Cs2HOCl in P21/m by revTPSS (remark: doubtful) => hole conductivity effective mass (directional harmonic mean) 4.427 m0
ordered W0.6Mo0.4S2 in Cm by r²SCAN+D3(BJ) => hole conductivity effective mass (directional harmonic mean) 0.675 m0
Ga4Se3S in Cm by DFT (LDA) => hole conductivity effective mass (directional harmonic mean) 0.271 m0
Y2ScAlO6 in P21/c by vdW-DF3-opt2 => hole conductivity effective mass (directional harmonic mean) 1.063 m0
HgMg2Se3 in Cc by r²SCAN+SOC => hole conductivity effective mass (directional harmonic mean) 0.454 m0
Na2HfI6 in R-3 by rev-vdW-DF2 => hole conductivity effective mass (directional harmonic mean) 0.597 m0
Mg4SiGeO8 in Pmc21 by DFT-r2SCAN => hole conductivity effective mass (directional harmonic mean) 2.181 m0, alloy formation enthalpy from the Pnma parent compounds Mg2SiO4 and Mg2GeO4 3.654 meV per atom
NbTlOBr4 in C2, sheet, 2 layers by rVV10 => hole conductivity effective mass (directional harmonic mean) 0.542 m0
cadmium metagermanate in R-3c by DFT-PBEsol => hole conductivity effective mass (directional harmonic mean) 1.909 m0
Bi5SbS4Te5 in Cm, sheet, 2 layers by rVV10 => hole conductivity effective mass (directional harmonic mean) 1.293 m0
Mg6S4TeSe in P1 by DFT-HSE06 => hole conductivity effective mass (directional harmonic mean) 0.684 m0, alloy formation enthalpy from the Cm parent compounds Mg3S2Se and Mg3S2Te 0.464 meV per atom
Sn3SiO8 in Immm by DFT-r2SCAN => hole conductivity effective mass (directional harmonic mean) 1.411 m0, Voigt–Reuss–Hill shear modulus 102.5 GPa, E_VRH 266.4 GPa, Poisson's ratio from the Hill-averaged bulk and shear moduli 0.299, polycrystalline longitudinal elastic wave velocity vl 7.457 km s⁻¹, shear sound speed (polycrystalline) 3.991 km s⁻¹
B2NP in Pmc21 by WC => hole conductivity effective mass (directional harmonic mean) 0.280 m0
ZrHf2S4Se2 in Cm, sheet, 1 layer by r²SCAN+rVV10 => hole conductivity effective mass (directional harmonic mean) 0.237 m0
GaAlZn4Ag2O8 in Amm2 by LAK (remark: doubtful) => hole conductivity effective mass (directional harmonic mean) 2.811 m0
Cd4ZnSTe2Se2 in C2 by DFT-r2SCAN => hole conductivity effective mass (directional harmonic mean) 0.254 m0, alloy formation enthalpy from the Imm2 parent compounds Cd4ZnSTe4 and Cd4ZnSSe4 8.081 meV per atom